Calculations on Ta<sub>2</sub>W [I4/mmm] with HSE12s yield a density of states within about 0.2 eV of the Fermi level of 0.771 states/eV per atom and a mean Fermi velocity of 6.179 10⁵ m/s. Calculations on Hf<sub>2</sub>SiC [P6<sub>3</sub>/mmc] (in the unit cell of Hf<sub>2</sub>SiN) with GGA-PBEsol yield a density of states within about 0.2 eV of the Fermi level of 0.283 states/eV per atom. With DFT-LDA, we obtain for MoIr2Al [P4/mmm] a density of states within about 0.2 eV of the Fermi level of 0.303 states/eV per atom and a mean Fermi velocity of 6.979 10⁵ m/s. Calculations on Sr2Cd4AlInSi2 [C2] with GGA-PBEsol yield a density of states within about 0.2 eV of the Fermi level of 0.229 states/eV per atom. With OFR2, we obtain for ScZrIn [I4mm] a density of states within about 0.2 eV of the Fermi level of 0.663 states/eV per atom and a mean Fermi velocity of 3.727 10⁵ m/s. Calculations on CaPdCuZn [R3m] with r²SCAN+SOC yield a density of states within about 0.2 eV of the Fermi level of 0.394 states/eV per atom and a mean Fermi velocity of 7.962 10⁵ m/s. Calculations on Y<sub>2</sub>Mn<sub>2</sub>Ga [Cmmm] with r²SCAN+rVV10 yield a density of states within about 0.2 eV of the Fermi level of 0.815 states/eV per atom. Calculations on SrAuSn<sub>2</sub>Si [I4mm] with HSE12s yield a density of states within about 0.2 eV of the Fermi level of 0.221 states/eV per atom. With HSE06 hybrid DFT, we obtain for LaAuGa<sub>2</sub> [R-3m] ((0001) in-plane biaxial strain of -3%) a density of states within about 0.2 eV of the Fermi level of 0.392 states/eV per atom, a mean Fermi velocity of 7.093 10⁵ m/s, an energy relative to the unstrained cell of 25.13 meV/atom and a mean in-plane stress, positive in tension of -6.176 GPa. With HSE06 hybrid DFT, we obtain for TiRhCu [C2/c] ((010) in-plane biaxial strain of +3%) a density of states within about 0.2 eV of the Fermi level of 0.344 states/eV per atom, an energy relative to the unstrained cell of 25.04 meV/atom and a mean in-plane stress, positive in tension of 9.155 GPa. With PBEsol+U+SOC, we obtain for LuZrTi2P2 [I4mm] a density of states within about 0.2 eV of the Fermi level of 0.722 states/eV per atom. With GGA-PBEsol, we obtain for RuPtAgAl3 [Amm2] (on the lattice of RuPtCuAl3) a density of states within about 0.2 eV of the Fermi level of 0.460 states/eV per atom, a Drude plasma energy (mean over directions) of 4.388 eV and a resistivity times mean free path, ρλ (mean over directions) of 12.25 10⁻¹⁶ Ω m².